Computed values

CuAlGe (F-43m), neutral Cu-on-Al antisite, 24-atom cell, from the pure elements by MS0 (remark: doubtful: it includes the strain energy of another functional's geometry) => E_f 0.6 eV
intermetallic Co5Ga6 (No. 71) by r2SCAN meta-GGA => formation energy per atom -0.2 eV/atom
ZnInNO (Pmc21) by HSE06 hybrid DFT => V/N 14 Å^3/atom
Co2MoTi3Si2Ge (No. 6) by r2SCAN meta-GGA (remark: doubtful: the cell and its end members may not have kept one structure) => E_mix (ref. Ti3MoCo2Si3 and Ti3MoCo2Ge3, both Amm2) -18.75 meV/atom
intermetallic La2Ru3Co (No. 166), neutral ruthenium on the lanthanum site (RuLa), 24-atom supercell, referenced to the pure elements by r2SCAN meta-GGA (remark: doubtful: it includes the strain energy of another functional's geometry) => E_f 2.5 eV
ordered Sn0.25Ge0.75O2 (No. 47), substitutional bismuth impurity at the germanium site (BiGe) (site 3 of 3), 1 out of 9 by HLE17 => calculated largest eigenvalue gap in the neighborhood of the Fermi level 0.397 eV, calculated electronic gap between occupied and empty levels 0.000 eV
NaBTiO4 (No. 82), (100) facet, film thickness 4.9 Å by r2SCAN meta-GGA => electron affinity χ 1.6 eV
rutile GeO2 (P42/mnm), F substituting for O, 12.5% F by r2SCAN meta-GGA => a-axis lattice constant 4.519 Å, cell parameter along the c axis 2.961 Å, average distance from the impurity site to the 3 nearest atoms 2.104 Å, change in average atomic volume 7.758 %
Ba2CdReO6 (barium cadmium rhenium oxide) (No. 225), substitutional strontium impurity at the barium site (SrBa), 1 out of 8 by r2SCAN meta-GGA => DOS near E_F (about ±0.4 eV) 0.353 states/eV per atom, DOS spin polarization near E_F 91.68 %, total magnetic moment per cell 4 μB, maximum spin magnetic moment on a single atom 0.550 μB
TiNbWN3 (P-6), neutral O interstitial, 36-atom cell by BEEF-vdW => DOS near E_F (about ±0.4 eV) 0.113 states/eV per atom
Al6N4AsP (Cm) by DFT (PBEsol) => speed of sound (longitudinal, polycrystalline) 8.582 km/s, transverse wave speed c_T in a polycrystalline solid 4.750 km/s, Debye temperature from elastic wave velocities 666.4 K
Mo2AlC (molybdenum aluminum carbide) (No. 160) by r2SCAN meta-GGA => a-axis lattice constant 3.000 Å, cell parameter along the c axis 20.32 Å
Bi2Si2O7 (C2/m) by r2SCAN meta-GGA => effective mass of electrons 0.71 m0
ordered Cd0.875Zn0.125Se0.625Te0.375 (No. 156), neutral tellurium on the selenium site (TeSe) (site 3 of 5), 48-atom supercell, referenced to the pure elements by HSE06 hybrid DFT => E_f 0.4 eV
Mn2Sc2CSi2 (No. 139), neutral scandium interstitial (Sc_i), 35-atom supercell by HSE06 hybrid DFT (remark: doubtful) => total magnetic moment per cell 15.39 μB
barium cadmium diphosphate (No. 2), neutral phosphorus vacancy (VP) (site 1 of 2), 44-atom supercell by DFT (PBEsol) => total magnetic moment per cell 1 μB, maximum spin magnetic moment on a single atom 0.307 μB
InGaSe3 (indium gallium selenide) (No. 12), free-standing 2D crystal, 2-layer by PBEsol+D3(BJ) => ionization potential 6.0 eV
intermetallic CoPtCu2 (No. 99), (110) facet, film thickness 3.8 Å by PBEsol+SOC => magnetic moment 0.5 μ_B/atom
Ca2SnTe3 (calcium tin telluride) (No. 71), (100) facet, film thickness 8.9 Å by r²SCAN+rVV10+SOC (remark: doubtful: it includes the strain energy of another functional's geometry) => surface energy 0.6 J/m^2
CsAuClF2 (C2/m), (100) surface, 9.4 Å film by PBEsol+D3(BJ) => electron affinity χ 4.9 eV
PtNiCu2 (P4mm) by WC (remark: doubtful) => maximum spin magnetic moment on a single atom 0.000 μB
ordered GaAs0.375Sb0.625 (No. 38), neutral gallium on the arsenic site (GaAs) (site 2 of 2), 32-atom supercell, referenced to the pure elements by DFT (PBEsol) => E_f 1.4 eV
double perovskite OsCoSr2O6 (No. 87), (100) facet, film thickness 5.5 Å by r2SCAN meta-GGA => maximum spin magnetic moment on a single atom 2.659 μB
HfTi2Al4 (I4/mmm) by PET-OMAD-S (machine-learned potential) => bulk modulus B 103 GPa